Calculated properties

Formula, Space group, System, Method, Remark, Result
Sn4CdZnO6, "Pm, monoclinic", at 2.5 GPa, r2SCAN, -, hole mass (harmonic mean over directions) 1.468 m_e
C8H8N18O8, "P-1, triclinic", +1% biaxial strain in the (001) plane, LDA, -, hole mass (harmonic mean over directions) 5.514 m_e
CO2 phase I, -, at 1 GPa, HLE17, doubtful, hole mass (harmonic mean over directions) 5.705 m_e
NpNa5O6, "C2/m, monoclinic", +1.5% biaxial strain in the (100) plane, r2SCAN, -, "hole mass (harmonic mean over directions) 3.264 m_e; energy relative to the unstrained cell 2.253 meV/atom; mean in-plane stress, positive in tension 1.828 GPa"
La2CaO4, "Fd-3m, cubic", -, r2SCAN, -, hole mass (harmonic mean over directions) 2.369 m_e
C13H11Br2N2Sb, "Cm, monoclinic", -1% biaxial strain in the (001) plane, PBEsol, doubtful: the cell may not be fully relaxed, hole mass (harmonic mean over directions) 5.618 m_e
Al4BaO7, "C2/c, monoclinic", +1.2% uniaxial strain along [001], r2SCAN, doubtful, hole mass (harmonic mean over directions) 1.893 m_e
CS2, P42/mnm, -, LAK, doubtful, hole mass (harmonic mean over directions) 1.190 m_e
Mg3Cd2S3Se2, "Imm2, orthorhombic", +1.6% biaxial strain in the (010) plane, r2SCAN, doubtful, hole mass (harmonic mean over directions) 0.548 m_e
KInBr3, R3, -, TASK, -, hole mass (harmonic mean over directions) 1.228 m_e
SnS2, "Fd-3m, cubic", at 1 GPa, LDA, -, hole mass (harmonic mean over directions) 0.821 m_e
Ge2SSe, "Pmc2_1, orthorhombic", -, r²SCAN+rVV10, doubtful, hole mass (harmonic mean over directions) 1.207 m_e